First-principles data

| formula | system | method | maximum force opposing ejection of the Ge atom [eV/Å] | displacement of Ge along the outward surface normal at the maximum restoring force [Å] | polar angle of the outgoing velocity as the Ge comes free [degrees] | E∥ of Ge as it clears the surface [eV] | slab KE as Ge clears the surface [eV] | greatest atomic displacement in the substrate at the instant the recoiling Ge escapes [Å] |
|---|---|---|---|---|---|---|---|---|
| p(2×2) buckled-dimer model of the bare Si0.5Ge0.5(100) surface | recoil ejection of Ge from the surface, kick along the outward normal to the Ge atom, which has 1 Ge-Ge and 2 Ge-Si bonds to the surface and lies 0.01 Å below the highest atom, 1.22 nm² cell at 0 K, one trajectory after a recoil of 7.778 eV | r2SCAN molecular dynamics | 3.32 | 1.12 | 54 | 0.58 | 0.62 | 0.88 |